Compound; Symmetry; Functional; Average volume per atom [A^3/atom]
Ag2LaInSi; I4mm; DFT-PBEsol; 21.4